Computed values

Q: What does HSE06 hybrid DFT give for YCuOTe [P4/nmm]?
A: The elastic constant C33 is 107.8 GPa, the elastic constant C44 is 25.30 GPa, the Poisson's ratio (Hill average) is 0.301, the longitudinal speed of sound in a polycrystal is 4.402 km/s, the transverse speed of sound in a polycrystal is 2.350 km/s and the elastic Debye temperature is 294.6 K.

Q: What does DFT (PBEsol) give for Ba2CuFO2 [#166]?
A: The elastic constant C33 is 50.95 GPa, the elastic constant C44 is 13.22 GPa, the Poisson's ratio (Hill average) is 0.378, the longitudinal speed of sound in a polycrystal is 3.656 km/s, the transverse speed of sound in a polycrystal is 1.617 km/s and the elastic Debye temperature is 196.8 K.